Computed values

Q: What does hybrid DFT (HSE06) give for monoclinic InGa2UCl8 (space group No. 10)?
A: The theoretical smallest direct gap is 1.65 eV.

Q: What does hybrid DFT (HSE06) give for rhombohedral GeWF6 (space group No. 148)?
A: The theoretical smallest direct gap is 2.03 eV.

Q: What does hybrid DFT (HSE06) give for C12H8O3S (space group P-1)?
A: The theoretical smallest direct gap is 4.08 eV and the theoretical energy gap including spin-orbit interaction is 4.07 eV.

Q: What does DFT (r2SCAN) give for Rb2Sb4O11 (space group C2/m)?
A: The theoretical smallest direct gap is 2.84 eV and the theoretical energy gap including spin-orbit interaction is 2.81 eV.